BaGa2O4 (barium gallium oxide) in Cc by r2SCAN => bulk-to-shear modulus ratio 2.39, v_l 3.69 km/s, shear wave velocity 1.91 km/s, Debye-averaged speed of sound 2.14 km/s, Debye temperature T_D 251 K, theoretical minimum κ_L 0.65 W/mK
Y-Co-Al compound Y2CoAl in P4/mmm by r2SCAN => resistivity–mean free path product along the worst axis 98.5 ×10⁻¹⁶ Ω m²
MgScHfS4 (magnesium scandium hafnium sulfide) in Imma by r2SCAN => hyperbolic bandwidth 0.17 eV, average imaginary part of the interband relative permittivity (800–2500 nm) 1.7
Sr-Cu-Ag compound Sr3CuAg in C2/m by r2SCAN => shear modulus of elasticity 10.2 GPa, Young's modulus E 25.9 GPa, Poisson ratio (ν) 0.27, D_calc 3.98 g cm⁻³, bulk modulus B 17.4 GPa, Ranganathan–Ostoja-Starzewski anisotropy index 0.70
MnTi2Te6 (manganese titanium telluride) in P-3m1 by r2SCAN+rVV10 => shear modulus of elasticity 16.0 GPa, Young's modulus E 40.8 GPa, Poisson ratio (ν) 0.27, D_calc 6.21 g cm⁻³, bulk modulus B 26.5 GPa, Ranganathan–Ostoja-Starzewski anisotropy index 2.4
V-Pt-Sn compound VPt9Sn2 in P4/mmm by r2SCAN => density of states at the Fermi level with spin-orbit coupling 0.41 per eV per atom
Zr-Cu-Zn compound Zr3CuZn2 in P4/mmm by r2SCAN => average volume of zirconium atoms by Bader partitioning 16.6 Å^3, average volume of copper atoms by Bader partitioning 18.9 Å^3, average volume of zinc atoms by Bader partitioning 19.7 Å^3
Y-Ga-Al compound Y2Ga5Al in I4/mmm by r2SCAN => shear modulus of elasticity 46.9 GPa, Young's modulus E 116 GPa, Poisson ratio (ν) 0.24, D_calc 6.01 g cm⁻³, bulk modulus B 73.5 GPa, Ranganathan–Ostoja-Starzewski anisotropy index 0.01
AgUNbO6 (silver uranium niobium oxide) in P-31c by r2SCAN => m_e* (DOS) 16 m_0, effective DOS N_c (T = 300 K) 1.6e+21 cm⁻³, energy distance from the lowest conduction band to the next 0.00 eV, m_h* 2.5 m_0, hole DOS mass m_dh 4.8 m_0, effective density of states in the valence band at room temperature 2.7e+20 cm⁻³
Sc6NiGe2 (scandium nickel germanide) in P-62m by r2SCAN => average imaginary part of the interband relative permittivity (800–2500 nm) 27
Mn2VCl6 (manganese vanadium chloride) in C2/m by HSE06 => calculated bandgap 3.61 eV
Ba-Cu-Zn compound BaCu2Zn5 in Immm by r2SCAN => ħω_p 5.46 eV, rms Fermi velocity ⟨v_F²⟩^(1/2) 6.43 ×10⁵ m/s, ρλ 12.0 ×10⁻¹⁶ Ω m², lowest plasma frequency ω_p 4.62 eV, ω_p,max 6.53 eV, ρλ along the most favorable axis 8.88 ×10⁻¹⁶ Ω m²